DFT results

| Crystal | System | Functional | Remark | Result |
|---|---|---|---|---|
| reduced-density amorphous InGaZnO4 (ρ = 4.75 g cm⁻³) | In atom (neighbours O at 2.03, 2.08, 2.10, 2.27 and 2.34 Å; nearest metal Zn at 2.93 Å; 2.61 Å from the defect) at interstitial H (charge +1; as a hydroxyl; nearest metals In at 2.6 Å, In at 2.6 Å, In at 3.0 Å, Ga at 3.0 Å and Zn at 3.3 Å) | r²SCAN ΔSCF | not checked against measurements; a learned potential made the glass; without the cell's charged background, about 0.2 eV higher per unit of positive charge | core-electron binding energy shift ΔCEBE of In 3d from the In mean in the defect-free film 0.05 eV |
| amorphous indium gallium zinc oxide with an atomic ratio of In:Ga:Zn = 2:1:1 | In atom (neighbours O at 2.03, 2.04 and 2.09 Å; H at 1.75 Å; nearest metal Zn at 3.21 Å; 1.75 Å from the defect) at interstitial H (charge -1; as H on metal; nearest metals In at 1.7 Å, In at 2.1 Å, Zn at 2.5 Å, In at 3.2 Å and In at 3.4 Å) | LAK ΔSCF on r²SCAN geometries | not checked against measurements; a learned potential made the glass; usually not the lowest form at this charge; includes a lasting rearrangement of the glass; without the cell's charged background, about 0.2 eV higher per unit of positive charge | core-electron binding energy shift ΔCEBE of In 3d from the In mean in the defect-free film 0.12 eV |
| cubic In2O3 | S atom occupying an O lattice site, charge 0, atom: In with 5 O at 2.10 to 2.29 Å and 1 S at 2.49 Å, 2.5 Å from the defect | r²SCAN ΔSCF | such values missed their lab check, which had only other elements | In 3d core-level shift relative to the same site in the perfect crystal 0.11 eV; In 3d core-level shift with respect to the site-averaged pristine bulk value 0.12 eV; initial-state In 3d binding-energy shift with respect to the corresponding site in the pristine crystal 0.25 eV; screening contribution to the In 3d binding-energy shift with respect to the corresponding site in the pristine crystal -0.14 eV |
| amorphous indium gallium zinc oxide with an atomic ratio of In:Ga:Zn = 3:1:1 | In atom (neighbours O at 2.10, 2.11, 2.20 and 2.21 Å; H at 1.82 Å; nearest metal In at 3.24 Å; 1.82 Å from the defect) at an O vacancy holding one H (charge +1; as H on metal; the missing O was bonded to 1 In and 3 Zn; nearest metals Zn at 2.0 Å, Zn at 2.1 Å, Zn at 2.4 Å, In at 2.5 Å and In at 3.0 Å) | HSE06 ΔSCF on r²SCAN geometries | not checked against measurements; a learned potential made the glass; without the cell's charged background, about 0.2 eV higher per unit of positive charge | core-electron binding energy shift ΔCEBE of In 3d from the In mean in the defect-free film 0.26 eV |
| amorphous indium gallium zinc oxide with an atomic ratio of In:Ga:Zn = 2:2:1 | In atom (with a share of the trapped electrons; neighbours O at 2.11, 2.19, 2.22 and 2.24 Å; nearest metal In at 2.86 Å; 2.38 Å from the defect) at interstitial H (charge -1; as a hydroxyl; nearest metals Ga at 2.3 Å, In at 2.4 Å, In at 2.4 Å, Zn at 2.5 Å and Ga at 2.5 Å) | r²SCAN ΔSCF | not checked against measurements; a learned potential made the glass; it may ionize in a larger cell; metals trap two of the electrons, and in HSE06 such forms are almost never as stable as charge +1; without the cell's charged background, about 0.2 eV higher per unit of positive charge | core-electron binding energy shift ΔCEBE of In 3d from the In mean in the defect-free film -0.74 eV |
| amorphous indium gallium oxide with an atomic In:Ga ratio of 3:1 | In atom (with a share of the trapped electrons; neighbours O at 2.07, 2.15, 2.16 and 2.19 Å; nearest metal In at 2.87 Å; 2.19 Å from the defect) at an O vacancy (charge 0; the missing O was bonded to 4 In; nearest metals In at 1.8 Å, In at 2.2 Å, In at 2.3 Å, In at 2.4 Å and Ga at 3.6 Å) | r²SCAN ΔSCF | not checked against measurements; a learned potential made the glass | core-electron binding energy shift ΔCEBE of In 3d from the In mean in the defect-free film -0.27 eV |
| amorphous indium gallium zinc oxide with an atomic ratio of In:Ga:Zn = 4:2:3 | In atom (neighbours O at 2.02, 2.13, 2.17, 2.26 and 2.31 Å; H at 1.92 Å; nearest metal Ga at 3.10 Å; 1.92 Å from the defect) at an O vacancy holding one H (charge +1; as H on metal; the missing O was bonded to 3 In and 1 Zn; nearest metals In at 2.1 Å, In at 2.3 Å, Zn at 2.3 Å, In at 2.4 Å and Zn at 3.2 Å) | HSE06 ΔSCF on r²SCAN geometries | not checked against measurements; a learned potential made the glass; without the cell's charged background, about 0.2 eV higher per unit of positive charge | core-electron binding energy shift ΔCEBE of In 3d from the In mean in the defect-free film -0.04 eV |
| amorphous indium gallium zinc oxide with an atomic ratio of In:Ga:Zn = 5:1:6 | In atom (with a share of the trapped electrons; neighbours O at 2.10, 2.10 and 2.13 Å; nearest metal In at 2.86 Å; 1.85 Å from the defect) at an O vacancy (charge 0; the missing O was bonded to 2 In and 2 Zn; nearest metals Zn at 1.7 Å, In at 1.8 Å, In at 2.0 Å, Zn at 2.4 Å and Zn at 3.1 Å) | HSE06 ΔSCF on r²SCAN geometries | not checked against measurements; a learned potential made the glass | core-electron binding energy shift ΔCEBE of In 3d from the In mean in the defect-free film -0.03 eV |